Calculated properties

SrNi4O8 (R-3m)
functional: r2SCAN+U, with HSE06's ε∞
highest Γ-point phonon frequency including LO–TO splitting: 673 cm-1

Y16CrMo15O48 (P-1), (011) surface
functional: r2SCAN+U
remark: may be polar
specific surface energy: 1.9 J/m2

Rb2KAlP2 (Ibam), (010) surface
functional: HSE06, as a correction to r2SCAN+rVV10
HSE06 depth of the valence band maximum below the vacuum level: 1.89 eV
hybrid-functional (HSE06) electron affinity at the most stable facet: 0.25 eV

TbZnPO (R-3m), (0001) surface, atoms: as cut
functional: r2SCAN+rVV10
remark: 4f levels left out
ionisation potential from a semi-local functional: 3.53 eV
CBM depth below vacuum (semi-local functional): 2.00 eV

CaTiGeO5 (C2/c), P_Ge
functional: the study of a defect in HSE06 (with r2SCAN's lattice and size correction)
donor level below the CBM (HSE06): 0.50 eV
HSE06-calculated depth ΔE of the deepest defect level from the closer of Ec and Ev: 0.50 eV

LaY3O6 (Ia-3)
functional: r2SCAN+rVV10
bulk modulus K: 146 GPa

PtVO4 (I41md)
functional: r2SCAN meta-GGA
enthalpy of formation: -1.7 eV atom⁻¹

La3Nb2N6 (I4/mmm), (001) surface
functional: the study of adsorption in HSE06 (starting from r2SCAN's structures)
HSE06 adsorption energy of Cl: -2.62 eV

Ti3NbIn2N2 (P3m1)
functional: DFT-LDA
magnetic moment per atom: 0.0 μB/atom

monticellite (calcium magnesium orthosilicate)
functional: r2SCAN0
enthalpy of formation: -3.3 eV atom⁻¹
measured: formation enthalpy = -2263.1 kJ/mol (monticellite, 298 K)

Be15FeO16 (Cm)
functional: r2SCAN meta-GGA
shear elastic modulus: 140 GPa
E-modulus: 345 GPa

scandium niobate (ScNbO4) (C2/c)
functional: r2SCAN meta-GGA
energy gain on self-trapping of an excess electron: 0.52 eV
electron polaron level below the CBM: 1.37 eV
depth of the self-trapped electron level on Nb: 1.37 eV